First-principles data

compound	space group	method	remark	ΔH$_{mix}$ relative to GaAlO$_{3}$ (R32) and GaInO$_{3}$ (R32) [meV/atom]
Ga2AlInO6	R3	AM05	doubtful: it includes the strain energy of another functional's geometry	4.509